DFT results

Formula & Symmetry & Case & Method & ¹³C Fermi contact term a [MHz] & ¹³C anisotropic hyperfine parameter b (A∥ = a + 2b) [MHz] & Integrated spin magnetization in the atom's Voronoi volume [electrons] \\
\hline
carbon (C) & Fd-3m, #227 & Ir substitutional (IrC), charge 0, spin 1/2, about C3v symmetry, nucleus: C with 4 C at 1.50 to 1.56 Å and 1 Ir at 2.50 Å, 2.5 Å from the atom with the most spin, mean of 3 alike & PBEsol on HSE06 geometries & -9.51 & 0.61 & 0.009 \\
4H-SiC & P63mc & Ge on Si's site next to O on C's site, 4H polytype, charge +1, spin 1/2, on the hexagonal site of C and the quasi-cubic site of Si, about Cs symmetry, nucleus: C with 3 Si at 1.87 to 1.88 Å and 1 Ge at 1.93 Å, 1.93 Å from the atom with the most spin, mean of 2 alike & PBEsol on HSE06 geometries & 4.60 & 3.56 & 0.040 \\